First-principles data

Crystal & Symmetry & Case & Theory & Result \\
\hline
LiNaSiS$_{3}$ & P2$_{1}$/c, #14 & temperature: 300 & Boltzmann equation in PET-MAD, on a structure that the potential relaxed and DFT didn't & mean lattice thermal conductivity at 300 K by the Boltzmann equation in a learned potential 1.13 W/(m K); lattice thermal conductivity in its best direction at 300 K by the Boltzmann equation in a learned potential 1.24 W/(m K); lattice thermal conductivity in its worst direction at 300 K by the Boltzmann equation in a learned potential 1.03 W/(m K); ratio of the best direction's lattice thermal conductivity to the worst's at 300 K by the Boltzmann equation in a learned potential 1.20; mean lattice thermal conductivity with one isotope of each element at 300 K by the Boltzmann equation in a learned potential 1.14 W/(m K); mean width of the phonons, as a share of their frequency, at 300 K by the Boltzmann equation in a learned potential 4.3 % \\
HoAgCdZn & F-43m & - & r2SCAN & energy of formation -0.3 eV/atom \\
CdLiBS$_{3}$ & P$\bar{6}$, #174 & - & r2SCAN & volume 20 Å³/atom \\
LiZnSb & F-43m & - & HSE06 & calculated band gap 1.2 eV \\